Simulation summary

Calculations on a free-standing (001) film of 4 cation layers cut from polar orthorhombic (Pca21) HfO2 (polar axis c, bare, faces named by its polarization as cut) with HSE06 on r2SCAN+rVV10 geometries (remark: not checked against measurements) yield a total energy of the corresponding bulk phase relative to the bulk m-phase (P21/c) of 72.4 meV per cation.

With PBEsol on r2SCAN+rVV10 geometries, we obtain for a Pca2_1 ZrO2 (111) slab in vacuum (3 cation layers) (polar axis [001], F-substituted surfaces, 4 O per 46 Å² on each face exchanged for 2 F apiece) (remark: not checked against measurements) a total energy of the corresponding bulk phase relative to the bulk m-phase (P21/c) of 52.3 meV per cation.

Calculations on a t-Hf0.5Zr0.5O2 (112) slab in vacuum (P42/nmc, 8 cation layers) (cations ordered in alternating Hf and Zr planes, 3 HCl added to each face of the 37 Å² surface cell, Miller indices for a 3.6 × 3.6 × 5.2 Å cell) with r2SCAN+rVV10 (remark: not checked against measurements) yield a total energy of the corresponding bulk phase relative to the bulk m-phase (P21/c) of 94.9 meV per cation.